{"formula": "GaIn3Fe2CoO10", "sg": "R3m", "xc": "r²SCAN+U", "formation energy [eV per atom]": -1.8}
{"formula": "ScAu2In", "sg": "Fm-3m", "case": "(211) surface", "xc": "r2SCAN meta-GGA", "surface energy [J/m²]": 1.1}
{"formula": "Cr2Se2S", "sg": "C2/c", "xc": "r²SCAN+rVV10", "bulk modulus [GPa]": 68}
{"formula": "SnCa2SiTe6", "sg": "C2/m", "xc": "r2SCAN meta-GGA", "volume [Å³ per atom]": 34}
{"formula": "ZrAl2O5", "sg": "P-1", "xc": "r2SCAN meta-GGA", "shear modulus [GPa]": 75, "Young's modulus [GPa]": 197}
{"formula": "Sn3Cu2SiN4", "sg": "P21", "xc": "r²SCAN+rVV10", "density [g/cm³]": 5.25, "energy above competing phases [meV/atom]": 129, "cohesive energy [eV/atom]": 4.47, "states at Fermi level [per eV per atom]": 0.19}
{"formula": "Zn2HgSe2I2", "sg": "Fmm2", "xc": "r2SCAN meta-GGA", "magnetic moment [μB per atom]": 0.0}
{"formula": "Nb2N3", "sg": "Immm", "case": "non-spin-polarized", "xc": "r2SCAN meta-GGA", "formation energy [eV per atom]": -1.1}
{"formula": "Zr5N6", "sg": "Cmcm", "case": "(001)-oriented surface", "xc": "r2SCAN meta-GGA", "work function [eV]": 3.9}
{"formula": "WCrN2", "sg": "Amm2", "xc": "r2SCAN meta-GGA", "formation energy [eV per atom]": -0.6}
{"formula": "Nb2ZrO5", "sg": "P21/c", "xc": "r2SCAN meta-GGA", "volume [Å³ per atom]": 11}
{"formula": "CoAlB4", "sg": "Pbam", "xc": "r2SCAN meta-GGA", "density [g/cm³]": 4.39, "energy above competing phases [meV/atom]": 176, "cohesive energy [eV/atom]": 5.52, "states at Fermi level [per eV per atom]": 0.13}
{"formula": "YScO3", "sg": "Ibca", "xc": "HSE06 hybrid DFT", "calculated least direct gap [eV]": 5.65}
{"formula": "ZnCO3·5H2O", "sg": "P-1", "xc": "r²SCAN+rVV10", "bulk modulus [GPa]": 30}
{"formula": "Y6CrGe", "sg": "P21/m", "xc": "r2SCAN meta-GGA", "density [g/cm³]": 4.69, "energy above competing phases [meV/atom]": 103, "cohesive energy [eV/atom]": 4.22, "states at Fermi level [per eV per atom]": 0.77}
{"formula": "ordered InSb0.75As0.25", "sg": "P-43m", "xc": "r²SCAN+rVV10", "volume [Å³ per atom]": 33}
{"formula": "AlCuS2", "sg": "Pmc21", "xc": "r2SCAN meta-GGA", "magnetic moment [μB per atom]": 0.0}
{"formula": "NiPd5Tl2H", "sg": "P4/mmm", "xc": "DFT (PBEsol)", "largest atomic moment [μB]": 0.38, "magnetisation [T]": 0.04, "size of the spin polarisation at Fermi level [%]": 55, "lead of parallel spins over the best other order [meV per magnetic atom]": 4}
{"formula": "CuO", "sg": "I41/acd", "xc": "r²SCAN+U+rVV10", "largest atomic moment [μB]": 0.64, "magnetisation [T]": 0.00, "lead of parallel spins over the best other order [meV per magnetic atom]": -74.2, "experiment": "CuO (C2/c): ordered moment = 0.65 μB (for Cu)"}
{"formula": "V2NbCrLi2O8", "sg": "C2/c", "xc": "r²SCAN+U", "formation energy [eV per atom]": -2.6}
{"formula": "SnCa2S4", "sg": "Fd-3m", "xc": "r²SCAN+rVV10", "density [g/cm³]": 3.11, "energy above competing phases [meV/atom]": 99, "cohesive energy [eV/atom]": 4.43, "experiment": "SnCa2S4 (orthorhombic, Pnma): density = 2.9256 g/cm³ (calculated from X-ray cell)"}
{"formula": "Co4Fe3Lu2B3", "sg": "P6/mmm", "case": "(10-12)-oriented surface", "xc": "r2SCAN meta-GGA", "surface energy [J/m²]": 2.5}
{"formula": "SnIn2ZnO6", "sg": "Pcca", "xc": "r²SCAN+rVV10", "density [g/cm³]": 6.89, "energy above competing phases [meV/atom]": 27, "cohesive energy [eV/atom]": 4.60}
{"formula": "FeO3", "sg": "I222", "xc": "r²SCAN+U", "weak magnetisation μ0M [mT]": 7.9}